Calculated properties

At the DFT (r2SCAN) level, a-InGaZnO4 (cooled at 270 K/ps) with interstitial H (charge -1, as a hydroxyl whose O is bonded to In at 2.17 Å, In at 2.19 Å, with the next O 1.47 Å from H) (remark: a learned potential made the glass; this method's wavenumbers just missed their lab check) shows a harmonic vibrational frequency of the O-H stretch of 2153 cm⁻¹, a d(O–H) of 1.048 angstrom and a Bader atomic charge of H of 0.61 e. According to ωB97M-V/C-PCM//B3LYP-D4, the wet-etch step in which HF and H3O⁺ in water jointly break the Sc-N bond of the ScN cluster model Sc(OH)2(H2O)-NHSc(OH)2(H2O) (3 further explicit waters, etchant at 1 mol/L, its parts already together, a path on which the metal first binds the new group) (remark: this method missed its lab check; the change with temperature is unreliable; rough, as its top isn't a saddle; the metal has fewer neighbors than in many solids, so may react far more easily than its film; the metal may hold too few waters; ωB97M-V's barriers on metals are below measured ones; forms with a further bridge, which can be much lower, were left out) has a lg(k/s⁻¹) per bond from Eyring theory at 80 °C and c(preassociated etchant) = 1 mol/L of 1.0. According to RPBE//rev-vdW-DF2, the elementary step Al(CH3)Cl2* + * → AlCl2* + CH3* on Rh(111) has an ETS − EIS, with the adsorbed reactant as initial state of 0.13 eV and an energy of the activated complex relative to the reactant in the gas phase of -0.71 eV. According to rev-vdW-DF2, Mo(CO)6 adsorbed on Mo(110) precovered with 4.6 NH per nm² (1.75 nm² cell) has a shortest bond from adsorbate Mo to surface Mo of 2.89 angstrom, a shortest C-Mo distance (adsorbate C, surface Mo) of 2.15 angstrom, a shortest O-Mo distance (adsorbate O, surface Mo) of 2.10 angstrom, a longest intra-adsorbate Mo-C bond length of 2.20 angstrom and a longest intra-adsorbate C-O bond length of 1.37 angstrom. At the r²SCAN + Boltzmann transport with a constant mean free path level, hexagonal Zr5Sn3Se [P63/mcm] (r2SCAN structure) (remark: not checked against measurements) shows a three-axis-averaged transverse orbital Δρ/ρ(0) at Bℓ = 100 T nm (ℓ the mean free path) of 2.7 %, a three-axis-averaged transverse orbital Δρ/ρ(0) at Bℓ = 1000 T nm (ℓ the mean free path) of 68 %, a longitudinal orbital magnetoresistance Δρ/ρ at Bℓ = 100 T nm, averaged over three axes of 1.2 % and a longitudinal orbital magnetoresistance Δρ/ρ at Bℓ = 1000 T nm, averaged over three axes of 26 %. According to rev-vdW-DF2 on r²SCAN+rVV10 geometries, the reaction Si-O + H2O → Si-OH + H-O of one molecule with one Si-O bond in amorphous Hf2Si2O5N2 (at the bond with the lowest transition state found) (remark: barely checked against measurements; a learned potential made the glass; probably about 0.2 eV too low, to judge by coupled cluster on molecules; the search is unsure in glasses with a metal; the attacked bond doesn't fully break; includes the molecule's move from another atom, where it may react more easily) has an activation energy relative to the molecule's lowest-energy state next to the bond of 0.68 eV. At the r²SCAN on r²SCAN+rVV10 geometries level, the reaction Si-O + HF → Si-F + H-O of one molecule with one Si-O bond in Si30C10O55H30 model of organosilicate glass (SiCOH) with a methyl-to-silicon ratio of 1:3 (at one 1.63 Å bond picked for a low transition state, with the attacked Si bonded to 4 O, and the leaving O to 2 Si at an angle of 127° to the bond) (remark: not checked against measurements; the glass is a bond-switching model) shows an energy of the unreacted molecule adjacent to the bond vs. the isolated molecule and guest-free glass of -0.45 eV. According to HSE06+rVV10 on r²SCAN+rVV10 geometries, a single Ir adatom on free-standing pristine monolayer h-BN under 2% biaxial tensile strain (remark: not checked against measurements; assumes that the spin changes freely) has a penetration barrier through the sheet from the landing site of 4.57 eV. At the DFT (r2SCAN) level, a Ga atom (bonded to 4 O; 3.64 Å from the defect) at an O vacancy holding two H (charge +2; as one H on metal and a hydroxyl; the missing O was bonded to 2 In and 1 Ga; nearest metals Ga at 1.9 Å, In at 2.3 Å, In at 2.3 Å, Ga at 3.6 Å and In at 3.7 Å) in In-Ga-O in the amorphous phase (In:Ga at. ratio 1:1) (remark: such values missed their lab check; a learned potential made the glass) shows a ⁷¹Ga C_Q of -9.8 MHz and a quadrupole asymmetry parameter η of 0.47. According to LDA on r²SCAN+rVV10 geometries, a Pca2_1 Hf0.5Zr0.5O2 (011) slab in vacuum (8 cation layers) (polar axis c, Hf and Zr in alternate planes, with 1 × (O replaced by N on the positive face and H⁺ added on the negative face) per 37 Å² cell) (remark: not checked against measurements; rough, as the bare film leaves this phase) has a ΔE per added surface charge pair vs. the bare slab (NH3 consumed, H2O released, ΔE < 0 is favorable) of 1.974 eV. According to rev-vdW-DF2, NiCl2 adsorbed on Si-terminated NiSi2(111) (remark: this method missed its lab check) has an Ead (negative = bound) of -3.18 eV and a formation energy E_f with respect to solid nickel and gaseous HCl and H2 of -1.75 eV. At the HSE06-D3(BJ)//r²SCAN+rVV10 level, the reaction O-HfBr3* + H2O → O-HfBr2(OH)* + HBr (co-reactant's ligand exchange; following O-H* + HfBr4 → O-HfBr3* + HBr; the grafted Hf is bonded to one O and one OH of the surface) on α-cristobalite SiO2(101) terminated by 4.9 non-geminal single silanol groups per nm² (1.63 nm² cell) (remark: r2SCAN+rVV10 missed its lab check on barriers) shows an Ea (relative to the adsorbed state) of 1.08 eV, a ΔETS with reactants at infinite separation as reference of 0.14 eV, a reverse activation energy from the adsorbed products of 0.02 eV and a ΔE‡_overall, largest rise from any state to a subsequent one, desorption step included of 1.27 eV.